Calculations on the reactant complex of the gas-phase oxygen transfer WCp2 + N2O → WOCp2 + N2 (triplet) with PW6B95-D3(BJ)//ωB97X-D3(BJ) (remark: not checked against measurements; strong spin-orbit coupling is left out) yield an enthalpy at 298 K relative to the separated reactants of -10.2 kJ/mol.
Calculations on the reactant complex of the gas-phase abstraction SiH(N(CH3)2)3 + OH → SiH(N(CH2)(CH3))(N(CH3)2)2 + H2O (doublet) with r²SCAN-D4//ωB97X-D3(BJ) (remark: not checked against measurements) yield an enthalpy at 298 K relative to the separated reactants of -49.2 kJ/mol.
Calculations on the product complex of the gas-phase protolysis Pt(MeCp)(CH3)3 + CH3SH → Pt(CH3S)(CH3)3 + MeCpH (singlet; MeCpH: 1-methylcyclopentadiene) with ωB97M-V//ωB97X-D3(BJ) (remark: not checked against measurements) yield an enthalpy at 298 K relative to the separated reactants of 7.0 kJ/mol.
Calculations on the reactant complex of the gas-phase ligand exchange WHCl4 + AlH3 → WH2Cl3 + AlH2Cl (doublet) with r²SCAN-D4//ωB97X-D3(BJ) (remark: not checked against measurements; strong spin-orbit coupling is left out) yield an enthalpy at 298 K relative to the separated reactants of -124.3 kJ/mol.
With r²SCAN-D4//ωB97X-D3(BJ), we obtain for the initial complex formed between TaCl$_5$ and PH$_3$ in the gas phase before protolytic cleavage to Ta(PH$_2$)Cl$_4$ and HCl (singlet) (remark: not checked against measurements) an enthalpy at 298 K relative to the separated reactants of -58.2 kJ/mol.
With PBE0-D3(BJ)//ωB97X-D3(BJ), we obtain for the gas-phase product complex Mo(N(CH$_3$)$_2$)3(SiHCl$_2$)·HN(CH$_3$)$_2$ from the silylation Mo(N(CH$_3$)$_2$)4 + SiH$_2$Cl$_2$ (singlet) (remark: not checked against measurements) an enthalpy at 298 K relative to the separated reactants of -23.7 kJ/mol.
With r²SCAN-D4//ωB97X-D3(BJ), we obtain for the reactant complex of the gas-phase abstraction Ru(EtCp)2 + F → Ru(cyclo[C(CHCH3)CHCHCHCH])(EtCp) + HF (doublet) (remark: not checked against measurements) an enthalpy at 298 K relative to the separated reactants of -202.6 kJ/mol.
With PW6B95-D3(BJ)//ωB97X-D3(BJ), we obtain for the reactant complex (RC) of the oxidative addition Ru(CO)$_3$(g) + HF(g) → RuHF(CO)$_3$(g) (singlet) (remark: not checked against measurements) an enthalpy at 298 K relative to the separated reactants of -47.0 kJ/mol.
Calculations on the In(CH$_3$)$_2$F···Al(CH$_3$)$_2$F product complex formed by gas-phase ligand exchange between In(CH$_3$)F$_2$ and Al(CH$_3$)$_3$ (singlet) with PW6B95-D3(BJ)//ωB97X-D3(BJ) (remark: not checked against measurements) yield an enthalpy at 298 K relative to the separated reactants of -321.3 kJ/mol.
With PW6B95-D3(BJ)//ωB97X-D3(BJ), we obtain for the product complex of the gas-phase ligand exchange Rh(CH2CHCH2)3 + Al(N(CH3)2)3 → Rh(CH2CHCH2)2(N(CH3)2) + Al(CH2CHCH2)(N(CH3)2)2 (singlet) (remark: not checked against measurements) an enthalpy at 298 K relative to the separated reactants of -79.3 kJ/mol.
With ωB97M-V//ωB97X-D3(BJ), we obtain for the prereaction complex for the insertion MoCl$_5$(g) + SiHCl(g) → Mo(SiHCl$_2$)Cl$_4$(g) (doublet) (remark: not checked against measurements) an enthalpy at 298 K relative to the separated reactants of -124.0 kJ/mol.
Calculations on the product complex of the gas-phase ligand exchange SnH3(CH3) + AlH3 → SnH4 + AlH2(CH3) (singlet) with PBE0-D3(BJ)//ωB97X-D3(BJ) (remark: not checked against measurements) yield an enthalpy at 298 K relative to the separated reactants of -51.3 kJ/mol.
With PW6B95-D3(BJ)//ωB97X-D3(BJ), we obtain for the Ga(CH$_3$)F$_2$···Ga(CH$_3$)$_2$F product complex formed by gas-phase ligand exchange between GaF$_3$ and Ga(CH$_3$)$_3$ (singlet) (remark: not checked against measurements) an enthalpy at 298 K relative to the separated reactants of -244.9 kJ/mol.
With ωB97M-V//ωB97X-D3(BJ), we obtain for the reactant complex of the gas-phase insertion MoCp2Cl2 + SiF2 → Mo(SiClF2)Cp2Cl (singlet) (remark: not checked against measurements) an enthalpy at 298 K relative to the separated reactants of -69.6 kJ/mol.
Calculations on the post-reaction complex of the gas-phase protolysis Rh(CH$_2$CHCH$_2$)(CO)$_2$ + PH$_3$ → Rh(PH$_2$)(CO)$_2$ + CH$_3$CHCH$_2$ (singlet) with ωB97M-V//ωB97X-D3(BJ) (remark: not checked against measurements) yield an enthalpy at 298 K relative to the separated reactants of -35.6 kJ/mol.
With PW6B95-D3(BJ)//ωB97X-D3(BJ), we obtain for the reactant complex of the gas-phase oxidative addition Ru(CH3)Cp(CO) + H2O → RuH(CH3)Cp(OH)(CO) (singlet) (remark: not checked against measurements) an enthalpy at 298 K relative to the separated reactants of -58.4 kJ/mol.
With PBE0-D3(BJ)//ωB97X-D3(BJ), we obtain for the product complex (PC) for the silylation GaF$_3$(g) + Si$_2$Cl$_6$(g) → Ga(SiCl$_3$)F$_2$(g) + SiCl$_3$F(g) (singlet) (remark: not checked against measurements) an enthalpy at 298 K relative to the separated reactants of -120.1 kJ/mol.
Calculations on the pre-reactive complex of the abstraction Ta(CH$_3$)$_3$Cl$_2$ + CH$_3$ → Ta(CH$_3$)$_3$Cl + CH$_3$Cl in the gas phase (doublet) with PBE0-D3(BJ)//ωB97X-D3(BJ) (remark: not checked against measurements; strong spin-orbit coupling is left out) yield an enthalpy at 298 K relative to the separated reactants of -0.1 kJ/mol.
Calculations on the product complex of the gas-phase silylation Mo(CH2CHCH2)Cp(CO)2 + Si2Cl6 → Mo(SiCl3)Cp(CO)2 + SiCl3CH2CHCH2 (singlet) with PW6B95-D3(BJ)//ωB97X-D3(BJ) (remark: not checked against measurements) yield an enthalpy at 298 K relative to the separated reactants of -91.3 kJ/mol.
With PBE0-D3(BJ)//ωB97X-D3(BJ), we obtain for the Ga(CH$_3$)$_3$···Al(CH$_3$)$_2$F product complex formed by gas-phase ligand exchange between Ga(CH$_3$)$_2$F and Al(CH$_3$)$_3$ (singlet) (remark: not checked against measurements) an enthalpy at 298 K relative to the separated reactants of -146.7 kJ/mol.
With ωB97M-V//ωB97X-D3(BJ), we obtain for the reactant complex of the gas-phase ligand exchange Al(C2H5)Cl2 + Zn(C2H5)2 → Al(C2H5)2Cl + Zn(C2H5)Cl (singlet) (remark: not checked against measurements) an enthalpy at 298 K relative to the separated reactants of -29.6 kJ/mol.
With PW6B95-D3(BJ)//ωB97X-D3(BJ), we obtain for the reactant complex of the gas-phase reaction Ru(C2H5)Cp(CO)2 + Si(OH)3(Si(OH)3) → Ru(Si(OH)3)Cp(CO)2 + Si(OH)3(CH2CH3) (singlet; second reactant: a molecular model of an oxygen vacancy, which is an Si-Si bond; surface modeled: silica) (remark: not checked against measurements) an enthalpy at 298 K relative to the separated reactants of -27.7 kJ/mol.
With ωB97M-V//ωB97X-D3(BJ), we obtain for the reactant complex of the gas-phase insertion TaH3Cp2 + SiH2 → TaH2(SiH3)Cp2 (singlet) (remark: not checked against measurements) an enthalpy at 298 K relative to the separated reactants of -100.3 kJ/mol.
With r²SCAN-D4//ωB97X-D3(BJ), we obtain for the post-reaction complex of the gas-phase protolysis TiH$_2$I$_2$ + H$_2$ → TiH$_3$I + HI (singlet) (remark: not checked against measurements) an enthalpy at 298 K relative to the separated reactants of 156.4 kJ/mol.